DFT results

bare Ru(0001) slab, tetrakis(dimethylamido)hafnium adsorbed on a full inhibitor layer of acetic acid (bound by AcOH → C2H3O2* + ½ H2; 7.6 per nm²), less one molecule per cell,, 1.57 nm² cell by optB88-vdW//r²SCAN+rVV10 (remark: not checked against measurements) => energy change on adsorption of the intact molecule (negative if bound) -0.79 eV
polar o-phase (Pca21) HfO₂ (001) film with 6 layers of metal ions and vacuum on both sides, polar axis c, bare, faces named by its polarization as cut by PBEsol on r²SCAN+rVV10 geometries (remark: not checked against measurements) => E(parent bulk) − E(monoclinic P21/c bulk) 60.0 meV per cation
amorphous In-Zn oxide (In:Zn = 2:1), O atom (neighbours Zn at 1.95 Å (which has 4 O), In at 2.15 Å (6 O), In at 2.22 Å (4 O), In at 2.23 Å (6 O); 3.39 Å from the defect) at an O vacancy (charge +1; the missing O was bonded to 4 In; nearest metals In at 2.0 Å, In at 2.3 Å, In at 2.4 Å, In at 2.8 Å and Zn at 3.7 Å) by HSE06 on r²SCAN geometries (remark: not checked against measurements; a learned potential made the glass; the structure isn't a minimum in HSE06; it may ionize in a larger cell; this form is never the stable one in HSE06) => ¹⁷O isotropic hyperfine coupling constant -31.7 MHz, smallest-magnitude ¹⁷O A-tensor principal component -24.1 MHz, ¹⁷O hyperfine tensor eigenvalue of second-largest magnitude -24.2 MHz, principal ¹⁷O hyperfine coupling constant of largest magnitude -46.9 MHz
parallel-plate capacitor of wurtzite-type Al₀.₆₇Sc₀.₃₃N(0001) with both Mo(110) plates grounded, 8 cation planes thick, ordered alloy with zigzag chains of the rarer cation, bcc Mo strained to fit the film, abrupt single-domain model, with 1 N added for each outermost cation at its top interface, polarized away from the top interface by r²SCAN+rVV10 (remark: not checked against measurements; an electrode reconstructed) => change in the top electron barrier on going from the stoichiometric to the off-stoichiometric interface 1.07 eV
the aqueous cleavage of the Si-N bond of Si(NH2)F2-N(SiH3)2 (a cluster model of silicon nitride) by F⁻, 3 further explicit waters, etchant at 1 mol/L, an alternative to the lowest path found, associative path by PBE0-D3(BJ)/SMD//B3LYP-D4 (remark: this method missed its lab check; ωB97M-V's Si-N barriers are far below those from measured etch rates) => Gibbs energy of activation at 25 °C taken as the largest increase from the reactants or any preceding minimum 65.0 kJ mol⁻¹
carbon (space group No. 227), Feᵢ, neutral, 2 unpaired electrons, 1e20 defects/cm³ by PBEsol (partly with r²SCAN force constants) + T-matrix and Boltzmann transport (remark: the same calculation in r2SCAN missed its lab check; leaves out scattering by the defect's spin or reorientation; from a small supercell, whose images affect the defect strongly) => mean defect scattering rate of 4 THz phonons 3.9 ns⁻¹, mean defect scattering rate of 6 THz phonons 54 ns⁻¹, mean defect scattering rate of 8 THz phonons 510 ns⁻¹, mean defect scattering rate of 12 THz phonons 170 ns⁻¹, mean defect scattering rate of 16 THz phonons 210 ns⁻¹, mean defect scattering rate of 24 THz phonons 200 ns⁻¹
CoSi (space group P213), interstitial S by r2SCAN (remark: not checked against measurements; a host atom left its site as it relaxed; may not be converged with the cell's size) => formation energy relative to the most stable S site in the extreme Co-rich limit, where a native defect has zero formation energy 5.98 eV, formation energy relative to the most stable S site in the extreme Si-rich limit, where a native defect has zero formation energy 4.30 eV, defect formation energy relative to the lowest-energy S site, with chemical potentials halfway between their extremes 5.14 eV
the gas-phase ion-pair formation e⁻ + GeMe2(iPr) → GeMe2⁻ + iPr⁺ + e⁻ by ωB97M-V//ωB97X-D3(BJ) (remark: not checked against measurements) => thermodynamic energy threshold E_thr at 0 K 8.48 eV
Si at the Σ5 (210)[001] symmetric tilt grain boundary in fcc Cu, one solute atom per 0.86 nm² by r2SCAN (remark: not checked against measurements) => free-surface segregation energy, ΔE_seg^FS, relative to substitutional solute in bulk Cu, for the lowest-energy site on either fracture surface (negative = segregation favored) -0.48 eV
an isolated pair of neutral B and Pt atoms, lowest electronic state found, relative to the separate atoms by scalar-relativistic CCSD(T) (remark: not checked against measurements) => E_int at R = 0.5 Å 613.1 eV, E_int at R = 0.6 Å 345.6 eV, E_int at R = 0.7 Å 201.4 eV
the reaction Mo((CH3)3CN)(N(CH3)2)* → Mo(N(CH3)2)* + (CH3)3CN* on Si-terminated tetragonal MoSi2(112) by RPBE//rev-vdW-DF2 (remark: an earlier saddle may be higher; the saddle is mainly another motion than the bond's breaking) => activation barrier relative to the adsorbed reactant 1.54 eV
H interstitial in amorphous Ga-Zn-O (Ga:Zn = 1:1), mean over sites, Fermi level at the conduction band minimum, against ½H2 by HSE06 (relaxed in HSE06) (remark: a learned potential made the glass; not checked against measurements; some of its traps are shallow in r2SCAN, and may ionise in a larger cell) => energy of formation for charge state -1 0.32 eV
reaction Cu(vtms)* → Cu* + vtms* on Al-terminated θ-CuAl2(001), vtms: vinyltrimethylsilane, SiC5H12 by harmonic transition-state theory on RPBE//rev-vdW-DF2 (remark: the surface itself rearranges; the saddle has no imaginary mode on a rigid slab) => log10 of the backward rate constant in site⁻¹ s⁻¹ at 300 °C and unit coverages 7.3
gas-phase reaction HfCpCl3 + cyclo[OSiH2OSiH2OSiH2] → Hf(OSiH2OSiH2OSiH2(cyclo[CHCHCHCHCH]))Cl3, second reactant: a molecular model of a siloxane ring of three Si; surface modeled: silica by PW6B95-D3(BJ)//ωB97X-D3(BJ) (remark: not checked against measurements) => enthalpy barrier at 298 K with respect to the free reactants on the singlet potential energy surface 170.7 kJ mol⁻¹
the reaction SiH4* → SiH3* + H* on Mo(110) precovered with 8.9 Cl per nm², 1.12 nm² cell by harmonic transition-state theory on r²SCAN+rVV10//rev-vdW-DF2 (remark: the same calculation in rev-vdW-DF2 missed its lab check on clean surfaces' barriers; an adsorbed state may be short-lived; it may split as it lands; the layer rearranges into a higher form than its reference, and a lower one may exist; the barrier may be far too high, as the top wasn't joined to the reactant; getting through the layer probably has a higher barrier; no saddle, as the path falls straight to the products) => log10(k_f/s⁻¹) at 200 °C 8.4, log10(k_f/s⁻¹) at 300 °C 8.7, log10(k_f/s⁻¹) at 400 °C 8.9
amorphous InGaZnO4, O atom (bonded to 1 Ga and 2 Zn; 3.12 Å from the defect) at interstitial H (charge -1; as H on metal; nearest metals Ga at 1.6 Å, Ga at 2.1 Å, Zn at 3.3 Å, In at 3.3 Å and Ga at 3.3 Å) by r2SCAN (remark: such values missed their lab check; a learned potential made the glass; usually not the lowest form at this charge) => C_Q (e²qQ/h) of ¹⁷O 4.92 MHz, quadrupole asymmetry parameter η 0.18
gas-phase reaction Ru(EtCp)Et(CO)2 + H2 → Ru(EtCp)H(CO)2 + C2H6 by transition-state theory on r²SCAN-D4//PBE0-D3(BJ) (remark: not checked against measurements; oxidative addition wasn't searched) => decadic logarithm of the rate per molecule (s⁻¹) at T = 200 °C with 100 Pa of the co-reactant -15.1, decadic logarithm of the rate per molecule (s⁻¹) at T = 300 °C with 100 Pa of the co-reactant -11.7, decadic logarithm of the rate per molecule (s⁻¹) at T = 400 °C with 100 Pa of the co-reactant -9.4
Si0.5Ge0.5(100)-(2×1), with one H on each dimer atom, etch step (*Ge)(*GeH)(*Si)Si(OH) + H2O(g) → (*GeH)(*Si)Si(OH)2 + *GeH (H2O breaking the Si-Ge back bond), at the Si that starts bonded to O at 1.66, Si at 2.36, Ge at 2.40 and Ge at 2.47 Å, whose 2.40 Å bond breaks, 1.22 nm² cell by r²SCAN+rVV10 (remark: one random arrangement of the alloy; so low a frequency is only rough) => TS imag. freq. (lower limit) 180 cm⁻¹
the Rh-rich antiphase boundary on (1 0 0) with displacement vector 1/2[1 -1 1] in CsCl-type RhAl by PBEsol (remark: not checked against measurements) => APB formation energy per unit area, elemental Al as the reservoir 4.354 J/m²
m-zirconium(IV) oxide, Hᵢ–La_{Zr} complex, charge -2, C1 symmetry, local vibrational mode: the 2nd highest of 3 by RPBE at r²SCAN's lattice => harmonic mode frequency ω (72-site supercell, Brillouin zone sampled at one point) 1218 cm⁻¹
wurtzite-structure AlN alloyed with Sc at 41.7% cation-site occupancy, Sc atoms filling entire columns along c, stress-free, Al28Sc20N48 cell, uniform polarization reversal through the layered hexagonal structure by PBEsol (remark: not checked against measurements) => ferroelectric switching barrier 39.5 meV per formula unit, ΔE between final and initial polarization states, E_final − E_initial, with dopants kept on their original sites -0.1 meV per formula unit
reaction of the OH⁻ anion with GeH(OH)₂–SiH₃ (model compound for SiGe) that cleaves the Ge–Si linkage in water, 3 further explicit waters, etchant at 1 mol/L, associative path by PBE0-D3(BJ)/SMD//B3LYP-D4 (remark: this method missed its lab check; the change with temperature is unreliable; ωB97M-V's barriers for Ge and SiGe are far above those from measured etch rates) => log10 of the pseudo-first-order Eyring rate constant per bond in s⁻¹ at 80 °C and 1 mol/L etchant -0.6
an interstitial O2 molecule in amorphous Ga-Zn oxide (Ga:Zn = 1:2), at a site beside a void where it rests at charge 0 as a triplet O2 molecule, with O bonded to no metal, and O bonded to no metal by HSE06 (relaxed in HSE06) (remark: a learned potential made the glass; not checked against measurements, and a related check on crystals missed; one site in one model; includes a lasting rearrangement of the glass) => E_c − ε(0/2-) 0.61 eV, E_c − ε(0/-) 0.74 eV, E_c − ε(-/2-) 0.48 eV
amorphous mixed oxide of indium, gallium and zinc in the atomic proportions 3:1:1, O atom (bonded to 2 In and 1 Ga; 3.76 Å from the defect) at interstitial H (charge +1; as a hydroxyl; nearest metals Zn at 2.4 Å, Zn at 2.4 Å, In at 2.6 Å, Zn at 2.8 Å and Zn at 2.9 Å) by r2SCAN (remark: not checked against measurements; a learned potential made the glass; without the cell's charged background, about 0.2 eV higher per unit of positive charge; with the core hole its sign may differ) => initial-state O 1s core-level binding energy shift relative to the O average in the defect-free film -0.12 eV, change in the atom's initial-state O 1s binding energy on introducing the defect 0.03 eV